Computed values

When a substitutional Hg impurity at the Si site (Hg_Si) in zinc blende SiGe (an ordered alloy, charge 0, spin 1, about C3v symmetry, nucleus: Si with 4 Ge at 2.37 to 2.40 Å, 4.78 Å from the atom with the most spin, mean of 3 alike) is calculated with HSE06 hybrid DFT (remark: the ground state is unsure), the net spin on the atom (in its Voronoi cell) is 0.015 electrons, the net s spin on the atom (in its PAW sphere) is 0.001 electrons and the net p spin on the atom (in its PAW sphere) is 0.008 electrons.